## La₂Au (Pnma), (101) surface, top layer half a plane of La, then Au
r2SCAN results
vacuum work function: 2.91 eV

## TiCoPtZn (F4̄3m), (111) surface, top layer half a plane of Co, then Zn
r2SCAN results
vacuum work function: 4.07 eV

## double perovskite Ba₂LuIrO₆, (100) surface, top layer LuIrO₄, then O
r2SCAN results
vacuum work function: 4.16 eV

## Ta₄Zn₃ (P6/mmm), (101̄1) surface, top layer half a plane of Zn, then Ta
r2SCAN results
vacuum work function: 4.08 eV